{"formula": "Ge dangling bond back-bonded to three Ge atoms near the Al2O3/Ge(001) interface", "case": "0.7 Å into the Ge from interface 1, the upper (001) face of Ge against Al2O3, total charge 0, reaction: Ge-H + H2O → Ge-OH + H2", "xc": "r2SCAN meta-GGA", "remark": "one path at one site in one model; an end point may not be fully relaxed; not checked against measurements", "EFS relative to isolated neutral passivated site + H2O(g) [eV]": 0.41}